First-principles data

Crystal  Space group  Case  Method  Remark  Result
Pd5CuCd4  P4/mmm  -  SOGGA  -  calculated band-gap energy 0.00 eV
wurtzite AlN  P63mc  +3% shear strain between [1-100] and [11-20]  HSE06 hybrid DFT  -  ⟨d_NN⟩ 1.881 angstrom; shortest N–neighbor distance in the first coordination shell 1.881 angstrom; maximum distance from N to its first-shell neighbors 1.898 angstrom
Fe3PtNi2  Cmmm  -  DFT (PBEsol)  -  magnetic moment per atom 1.60 μB/atom
Cd5OTe4  I-4m2  at 1.5 GPa  DFT (PBEsol)  -  directionally averaged hole effective mass (harmonic mean) 0.657 m_0
Ta4Fe2NiPdSn4  I-4  -  MACE-MPA-0 (machine-learned potential)  -  bulk elastic modulus 188 GPa
Sr2MnWO6  P21/c  under biaxial strain of +2.4% in the (100) plane, other dimensions fixed  PBEsol0  not the ground state  calculated band-gap energy 3.59 eV
V2Si  I4/mcm  on the lattice of Ta2Si  DFT (PBEsol)  -  mean density of states in a window of roughly ±0.2 eV centred on E_F 1.217 states/eV per atom
Heusler TiNi2Al  -  under biaxial strain of +1.6% in the (001) plane  DFT-LDA  -  cell volume per atom 12.2 Å3/atom
CoNi3Al4  Pmmm  -  DFT-LDA  -  calculated band-gap energy 0.00 eV
Ta3W2CN4  P3m1  -  rVV10  -  mean density of states in a window of roughly ±0.2 eV centred on E_F 0.247 states/eV per atom
SrBi2S4  R-3m  -  LDA (VWN)  -  electron band mass 0.27 m_0
Au2In  Pnma  -  r2SCAN meta-GGA  -  mean density of states in a window of roughly ±0.4 eV centred on E_F 0.274 states/eV per atom
MgLaAgSi2  I-4m2  -  HSE06 hybrid DFT  -  mean density of states in a window of roughly ±0.2 eV centred on E_F 0.333 states/eV per atom
Au4Ge  I4/m  -  r2SCAN+SOC  -  mean density of states in a window of roughly ±0.2 eV centred on E_F 0.312 states/eV per atom
Sc3Sn  Pm-3m  -  TM  -  cell volume per atom 22.4 Å3/atom
Cu2AlGaO4  P-6m2  -  DFT (PBEsol)  -  cell volume per atom 10.4 Å3/atom